Simulation summary

[PET-MAD-S 1.6 (machine-learned potential)] SnPbS2 (space group Pmmm), neutral S vacancy (V_S) (next to 6 Pb), pure-element reservoirs, 24-atom supercell: defect formation energy = 2.8 eV
[r2SCAN] Ga5Al3Sb8 (space group Cm), Te on the Sb site (Te_Sb) (site 2 of 8), site fraction 1/24: lattice parameter along the a axis = 7.581 Å, b-axis length = 4.371 Å, length of lattice vector c = 28.45 Å, mean distance between the dopant and its 4 nearest neighbours = 2.764 Å, lattice volume change on a per-atom basis = 1.013 %
[HSE06] Sn6S2SeTe3 (space group C2/m), (010) surface, 12.9 Å film: calculated band gap = 1.0 eV
[PBEsol] La3Pt2CuIn3 (space group P-62m): average DOS within approximately ±0.2 eV of the Fermi level = 0.618 states/eV per atom
[rVV10] TeSe2 (space group C2), 2D slab, 1 monolayer: calculated band gap = 1.5 eV
[r2SCAN] LiSrCrF6 (space group P312), neutral Cr interstitial, 27-atom cell: calculated largest energy gap near the Fermi level = 0.779 eV, calculated electronic gap between occupied and empty levels = 0.496 eV
[PBEsol] Sr4PdAu3 (space group Pmm2): mean atomic volume = 28 Å^3/atom
[MS1] YPd2Si (space group P63/mmc), neutral Si vacancy, 32-atom cell, from the pure elements (remark: doubtful: it includes the strain energy of another functional's geometry): defect formation energy = 2.4 eV